Computed values

Crystal & Symmetry & Theory & Remark & Formation energy [eV per atom] \\
\hline
MoSi$_6$W$_2$ & Fmmm & rVV10 & doubtful: it includes the strain energy of another functional's geometry & -0.23 \\
F$_2$I$_2$KY & R3m & PBE+D3(BJ) & - & -2.53 \\